DFT results

With TPSS, we obtain for intermetallic AgIr in P4/mmm (superlattice period 1 + 1) (remark: doubtful) a mean density of states in a window of roughly ±0.4 eV centred on E$_F$ of 1.355 states/eV per atom.
Calculations on Pt$_4$GeSi$_3$ in Pm with r2SCAN yield a mean density of states in a window of roughly ±0.4 eV centred on E$_F$ of 0.230 states/eV per atom.
Calculations on titanium chromium nickel antimonide (TiCrNi$_2$Sb$_2$) in R3m with r2SCAN yield a mean density of states in a window of roughly ±0.4 eV centred on E$_F$ of 0.515 states/eV per atom, a DOS spin polarization near E$_F$ of 75.93 % and a largest single-site spin moment (m$_{max}$) of 3.605 μB.
Calculations on zirconium tungsten nitride (ZrWN$_2$) in P$\bar{3}$m1 (superlattice period 1 + 1) with PBE yield a mean density of states in a window of roughly ±0.4 eV centred on E$_F$ of 0.321 states/eV per atom.
With optB88-vdW, we obtain for PtPdTe$_2$Se$_2$ in Pm a mean density of states in a window of roughly ±0.4 eV centred on E$_F$ of 0.418 states/eV per atom.
Calculations on Ti4CN in I-4m2 with PBEsol yield a mean density of states in a window of roughly ±0.4 eV centred on E$_F$ of 0.585 states/eV per atom.
Calculations on Ti$_2$MoWSe$_2$S$_2$ in P3m1 (superlattice period 1 + 1) with PBE yield a mean density of states in a window of roughly ±0.4 eV centred on E$_F$ of 0.737 states/eV per atom.
With r2SCAN, we obtain for WC-type niobium(III) nitride a mean density of states in a window of roughly ±0.4 eV centred on E$_F$ of 0.103 states/eV per atom.
With PBE, we obtain for cobalt manganese titanium antimonide (Co$_4$Mn$_2$TiSb) in P4/nmm (superlattice period 2 + 2) a mean density of states in a window of roughly ±0.4 eV centred on E$_F$ of 0.470 states/eV per atom, a DOS spin polarization near E$_F$ of 40.34 % and a largest single-site spin moment (m$_{max}$) of 3.415 μB.
Calculations on zirconium niobium titanium germanide (ZrNbTi$_2$Ge$_4$) in Pmmm (superlattice period 1 + 1) with PBE yield a mean density of states in a window of roughly ±0.4 eV centred on E$_F$ of 0.553 states/eV per atom.
With PBE, we obtain for tantalum tungsten molybdenum arsenide (TaWMo$_2$As$_4$) in Pmm2 a mean density of states in a window of roughly ±0.4 eV centred on E$_F$ of 0.514 states/eV per atom.
With LDA, we obtain for Nb$_2$HfCN$_2$ in I4/mmm a mean density of states in a window of roughly ±0.4 eV centred on E$_F$ of 0.424 states/eV per atom.